Simulation summary

crystal, symmetry, functional, result
Ge1 La4 Ni3, "Pmm2, #25", r2SCAN, interband ε2 (3 eV) 14; interband ε2 (5 eV) 7.1
VMoRhPt, Pmmm, r2SCAN, interband ε2 (3 eV) 27; interband ε2 (5 eV) 9.1
Cs1 Nb1 O6 U1, "P21/c, #14", r2SCAN, distance to the next valence band 0.00 eV
Cu1 F6 Ta1, "R-3, #148", r2SCAN, bulk over shear modulus 1.79; longitudinal sound speed 2.30 km/s; transverse sound speed 1.30 km/s; mean sound speed 1.45 km/s; Debye temperature 179 K; minimum lattice thermal conductivity 0.47 W/(m K)
C11H17N3O3, "Pc, #7", r²SCAN+rVV10, hole mass (at 14° from c) 2.6 m_e; hole mass (at 14° from the normal to the bc plane) 5.5 m_e
Ca3 Mg1 Sn1, "Cmcm, #63", r2SCAN, width of hyperbolic range 0.19 eV; mean interband ε2 from 800 to 2500 nm 20
Ga1 O1 Sc3, "C2/m, #12", r2SCAN, resistivity times mean free path along worst axis 38.9 ×10⁻¹⁶ Ω m²
Ba1 Bi2 Pd2, "P4/nmm, #129", r²SCAN+rVV10, nearest neighbours (Pd–Bi) 2.75 Å; nearest neighbours (Ba–Pd) 3.59 Å
La1 Pd1 Pt1 Y1, "Amm2, #38", r2SCAN, "electrons per atom (filled shells, La 5d) 2.2; band centre from the Fermi level (filled shells, La 5d) -2.54 eV; electrons per atom (filled shells, La 4f) 0.2; band centre from the Fermi level (filled shells, La 4f) -2.44 eV; electrons per atom (filled shells, Y 4d) 1.8; band centre from the Fermi level (filled shells, Y 4d) -2.41 eV"
Ir2 Ni1 Ta1, "P4/mmm, #123", r2SCAN, mean Bader charge (Ta) 1.70 e; mean Bader charge (Ni) 0.02 e; mean Bader charge (Ir) -0.86 e
C2H9Cl2N5, P21/c, r²SCAN+rVV10, electron density of states mass 3.2 m_e; effective density of conduction states at 300 K 1.5e+20 per cm³; distance to the next conduction band 0.00 eV; hole mass 27 m_e; hole density of states mass 18 m_e; effective density of valence states at 300 K 1.9e+21 per cm³
Ir1 Y1 Zn4, "F-43m, #216", r2SCAN, shear modulus 67.4 GPa; Young's modulus 173 GPa; Poisson ratio 0.28; density 9.84 g/cm³; hydrostatic bulk modulus 133 GPa; universal anisotropy index 0.01
Ba4 K1 O12 U3, "Im-3m, #229", r²SCAN+U, net moment 0.00 μB per atom
Co8 Fe1, "I4/mmm, #139", r2SCAN, volume 11.0 Å³ per atom
F2 O3 Se1 Zn2, "Pnma, #62", HSE06, calculated band gap 6.19 eV
Au1 Cl4 Rh1, "C2/c, #15", r²SCAN+rVV10, mean Bader basin volume (Au) 31.7 Å³; mean Bader basin volume (Rh) 13.2 Å³; mean Bader basin volume (Cl) 26.4 Å³